When Mo at an interstitial site in monoclinic HfO2 (space group No. 14) (charge +2, spin 1, about Ci symmetry, nucleus: Hf with 7 O at 2.03 to 2.23 Å, 3.83 Å from the atom with the most spin, mean of 2 alike) is calculated with HSE (remark: hardly checked against measurements for such a metal; the ground state is unsure; the isotropic part lacks core polarization), the ¹⁷⁷Hf principal hyperfine coupling constant (smallest in magnitude) is 5.58 MHz, the ¹⁷⁷Hf HFC principal value A_ii (second largest in magnitude) is 5.67 MHz and the ¹⁷⁷Hf A-tensor eigenvalue of largest magnitude is 6.76 MHz.